Simulation summary

Formula	Space group	System	Functional	Remark	Result
MgZn3Se4	P-43m	Sb on Se's site, an ordered alloy	DD-RSH-CAM	this method missed its lab check on levels	zero-phonon energy for electron capture at a centre of charge 0 1.70 eV; Franck–Condon shift for electron capture at charge 0 0.54 eV; average phonon energy for electron capture in charge state 0 27 meV; Huang–Rhys factor (lower bound) for electron capture in the 0 charge state 20.2; classical activation energy for non-radiative electron capture by a centre of charge 0 0.63 eV; luminescence band maximum for radiative capture of an electron by the defect with charge 0 1.16 eV
Mn(CO)5⁺ + CF3⁻ channel in the electron-impact ion-pair dissociation of gas-phase Mn(CF3)(CO)5	-	-	B2GP-PLYP-D3(BJ)//ωB97X-D3(BJ)	not checked against measurements	thermodynamic threshold energy at 0 K 8.77 eV
gaseous NbBr2	-	name: niobium dibromide	binary-encounter-Bethe (BEB) theory on G0W0 levels//ωB97X-D3(BJ)	not checked against measurements	electron-impact ionisation rate coefficient for Maxwellian electrons at kT = 2 eV 7.3e-16 m³/s; electron-impact ionisation rate coefficient for Maxwellian electrons at kT = 3 eV 5.1e-15 m³/s; electron-impact ionisation rate coefficient for Maxwellian electrons at kT = 5 eV 2.9e-14 m³/s; electron-impact ionisation rate coefficient for Maxwellian electrons at kT = 10 eV 1.2e-13 m³/s
β-Si3N4(0001) terminated with 6.0 NH2/nm² and 6.0 NH/nm²	-	etch step (*N)2TiF2 + HF(g) + H2O(g) → (*N)TiF3 + *NH + H2O(g) (HF breaking the Ti-N back bond, with H2O as the proton's relay; once the site has reacted with 1 HF; Ti in place of the reacting Si atom; the site also has a dative bond to *NH2), 1.50 nm² supercell	rev-vdW-DF2//r2SCAN+rVV10	not checked against measurements; a proton is already shared or passed in the adsorbed state	total co-adsorption energy of the two molecules in the initial state, negative for binding -1.36 eV
Ge(100)-(2×1) with coadsorbed SH and H (one pair per dimer, all SH along one edge of the dimer row)	-	band of the Ge-S stretch of SH bonded to Ge (2 modes per cell) at the reacting site before the step S-H* + SiMe3(NMe2) → S-SiMe3* + HNMe2, 1.3 nm² surface cell	rev-vdW-DF2	-	mean bond length ⟨r⟩ of the stretching bonds 2.276 Å
Br in place of one Mo atom 2.3 Å below the Mo/Si-terminated tetragonal MoSi2(110) surface	-	Br relaxes off the site	rev-vdW-DF2	this method missed its lab check on pure metals; a host atom moved far off its site; metastable, as a structure with a displaced host atom lies over 1 eV lower	substitution energy of Br for Mo (Br referenced to gas-phase HBr minus ½ H2, Mo to solid Mo) 4.99 eV; E_seg (vs. equivalent site 4.6 Å deep, negative when this site is preferred) -1.98 eV
Ni on Si's site near the interface of pseudomorphic Si0.75Ge0.25 on Si(001)	-	2.1 Å inside the Si0.75Ge0.25 layer from interface no. 1, 4-fold Si coordination	HSE06	one site in one model	trap energy ET − EV for the 0/-1 transition, with respect to the Si0.75Ge0.25 valence band 0.41 eV; distance below the Si0.75Ge0.25 CBM of the Fermi level at which charge states 0 and -1 have equal formation energy 0.51 eV; thermodynamic transition level ε(0/-1) relative to the Si valence band maximum 0.67 eV; trap level depth Ec − Et for the 0/-1 transition, relative to Ec of silicon 0.46 eV; trap energy ET − EV for the -1/-2 transition, with respect to the Si0.75Ge0.25 valence band 0.78 eV; distance below the Si0.75Ge0.25 CBM of the Fermi level at which charge states -1 and -2 have equal formation energy 0.13 eV
an N vacancy near the interface of pseudomorphic Al0.5Ga0.5N on GaN(0001)	-	0.9 Å into the GaN from interface 2, the N face, (000-1), of GaN against Al0.5Ga0.5N, at a site bonded to 1 Al + 3 Ga, Fermi level at the VBM of GaN, against N2 molecules	HSE06	one site in one model; not checked against measurements	E^f (q = +3) 0.34 eV; E^f (q = +2) 0.98 eV; E^f (q = +1) 1.43 eV; E^f (q = 0) 4.62 eV; E^f (q = -1) 7.98 eV
amorphous gallium-zinc oxide (1:1 Ga:Zn)	-	O atom (neighbours Ga at 1.85 Å (which has 4 O), Ga at 1.91 Å (4 O), Zn at 2.11 Å (4 O); 1.55 Å from the defect) at an O vacancy (charge +2; the missing O was bonded to 2 Ga and 2 Zn; nearest metals Ga at 1.8 Å, Ga at 2.0 Å, Zn at 2.1 Å, Zn at 2.6 Å and Zn at 3.4 Å)	r²SCAN	such values missed their lab check; a learned potential made the glass	¹⁷O C_Q 4.92 MHz; asymmetry parameter η of the electric field gradient tensor 0.37
amorphous indium-gallium oxide (1:2 In:Ga)	-	In atom (bonded to 6 O at 2.03 to 2.30 Å), quenched sample no. 4, free of defects	LAK on r2SCAN geometries	such values missed their lab check, which had only other elements; a learned potential made the glass	¹¹⁵In quadrupolar coupling constant C_Q 214 MHz
bare NiSi(010), in the setting Pnma, whose b is the shortest axis	-	recoil ejection of Ni from the surface, surface-normal outward recoil, Ni with 3 Ni-Ni / 4 Ni-Si bonds to the surface, 0.03 Å below the topmost atom, lateral cell 1.13 nm², 0 K	RPBE on r2SCAN geometries	not checked against measurements	rigid dissociation energy for loss of neutral Ni (no atoms relaxed) 5.33 eV
perovskite CaTiO3 with 1 K for Ca and 1 Ta for Ti in 8 formula units	-	one quasi-random cell, stress-free, space group P1	LDA	not checked against measurements	computed bandgap 2.33 eV
Rh interstitial in a-La2Si2O7	-	charge q = 0, average of all cells	DD-PBE0 on r2SCAN geometries	not checked against measurements; a learned potential made the glass	energy barrier to migrate 10 Å from the most stable site 1.63 eV
In-Ga-Zn oxide (amorphous, 1:3:6 metal atomic ratio)	-	O atom (bonded to 1 Ga and 3 Zn; 3.64 Å from the defect) at an O vacancy (charge 0; the missing O was bonded to 1 Ga and 3 Zn; nearest metals Ga at 1.6 Å, Zn at 1.6 Å, Zn at 2.1 Å, Zn at 2.4 Å and Ga at 3.4 Å)	r²SCAN	such values missed their lab check; a learned potential made the glass	¹⁷O C_Q 2.37 MHz; asymmetry parameter η of the electric field gradient tensor 0.79
Si vacancy near the interface of Hf0.5Zr0.5O2/SiO2 on (001)-oriented Si	-	SiO2/Si(001) interface 1 at the upper face of the Si, 1.7 Å deep in Si, site with Si coordination number 4	HSE06	one site in one model; the defect moves or rebonds away from this site	net spin magnetic moment in charge state +1 1 μ_B; R_min(Si-Si) across the vacancy (charge +1) 3.01 Å; Hirshfeld spin population of the most spin-polarized atom, Si, charge state +1 0.53 μ_B
indium gallium zinc oxide	P2/m	silicon-fluorine pair (Si(Ga)–F(i)), ordered cations, spin moment of 1 μB in the +1 charge state and 0 μB in the 0 charge state, with the 0 state in a metastable geometry	HSE06	the same atoms are lower as another defect; one vibration describes it poorly; such values missed their lab check	effective phonon energy at charge +1, +1/0 configuration coordinate 18 meV; Huang–Rhys factor S for relaxation in charge state 0 from the geometry of charge state +1 56; effective phonon energy at charge 0, +1/0 configuration coordinate 34 meV
amorphous In-Zn oxide (In:Zn = 1:3)	-	O atom (bonded to 1 In and 3 Zn; to 1 In and 2 Zn without the defect; 3.31 Å from the defect) at interstitial H (charge -1; as a hydroxyl; nearest metals Zn at 2.5 Å, Zn at 2.6 Å, Zn at 2.7 Å, Zn at 2.7 Å and Zn at 2.8 Å)	r²SCAN	such values missed their lab check; a learned potential made the glass; it may ionize in a larger cell; metals trap two of the electrons, and in HSE06 such forms are almost never as stable as charge +1; includes a lasting rearrangement of the glass	¹⁷O C_Q -2.90 MHz; asymmetry parameter η of the electric field gradient tensor 0.88
fluorine substituting for oxygen in amorphous indium zinc oxide with In:Zn = 1:2	-	at an O site with original Zn–O bonds of 1.95 and 2.03 Å and In–O bonds of 2.12 and 2.51 Å	HISS	a learned potential made the glass; not checked against measurements; one site in one model	Fermi level, counted upwards from the conduction band minimum, at which the ion takes two electrons and parts into a neutral O vacancy and a distant ion (charge +1) 0.33 eV
In-Ga-Zn oxide (amorphous, 3:2:1 metal atomic ratio)	-	In atom (bonded to 6 O; 3.70 Å from the defect) at an O vacancy holding two H (charge 0; as two H on metals; the missing O was bonded to 1 In, 1 Ga and 1 Zn; nearest metals Ga at 1.8 Å, Zn at 1.9 Å, In at 2.2 Å, Ga at 3.2 Å and Ga at 3.5 Å)	r²SCAN	such values missed their lab check, which had only other elements; a learned potential made the glass; the sign means little, as η is near 1	¹¹⁵In quadrupolar coupling constant C_Q 235 MHz; asymmetry parameter η of the electric field gradient tensor 0.93
water attack on Si(OH)3-OH with Si–O bond rupture under aqueous conditions	-	associative pathway in pure water, 4 extra explicit H2O	ωB97M-V/C-PCM//B3LYP-D4	this method missed its lab check	G(reactant complex) − G(separated reactants) at 25 °C 12.9 kJ/mol; relative free energy ΔG of the adduct IM1 at 25 °C (separated reactants taken as zero) 95.8 kJ/mol; second-intermediate free energy referenced to the free reactants (adduct, 25 °C) 60.9 kJ/mol; TS3 free energy vs. free reactants (Si-O bond rupture, 25 °C) 65.2 kJ/mol; Gibbs free energy change from the separated reactants to the product complex at 25 °C 12.0 kJ/mol
rhombohedral perovskite lanthanum aluminium oxide	-	phosphorus at the lanthanum position (PLa)	DD-RSH-CAM	-	nearest-neighbour P–O distance, charge state +2 1.49 Å; off-centre displacement of the P atom at charge +2 1.07 Å; nearest-neighbour P–O distance, charge state 0 1.65 Å; off-centre displacement of the P atom at charge 0 0.92 Å
clean TiO2 anatase (101)	-	ordered monolayer of the phosphonic acid C11H23O3P (R-PO(OH)2 → RPO3H* + H*, R = undec-10-enyl, H* on a surface anion), molecular coverage 2.58 nm⁻², 1 per periodic cell	r2SCAN+rVV10 on rev-vdW-DF2 geometries	this kind of calculation missed its lab check; such changes were mostly too negative	coating-induced work function change Δφ from the vacuum level shift under flat-band conditions -1.24 eV
SnO2 glass	-	one He atom	r2SCAN on r2SCAN+rVV10 geometries	not checked against measurements; a learned potential made the glass	activation energy for permeation, from the gas phase to the top of the easiest path through the glass (median of 5 cells) 1.75 eV; overall diffusion barrier along the optimal minimum-energy path (MEP) through the glass, referenced to the lowest-energy site (5-cell median) 1.37 eV
adsorbate-free hexagonal La2O3(0001)	-	band of the rock of CH3 bonded to N (mixed with the antisymmetric N-C stretch of CH3 bonded to N; the 3rd highest in wavenumber of 4 such; one mode per cell) at the reacting site after the step SiMe3(NMe2) → SiMe3* + NMe2*, 1.2 nm² surface cell	r2SCAN+rVV10	such values missed their lab check in r2SCAN+rVV10; the product may have lower forms	harmonic frequency ω 1054 cm⁻¹; harmonic wavenumber ν̃ of the deuterated analogue (D instead of H) 821 cm⁻¹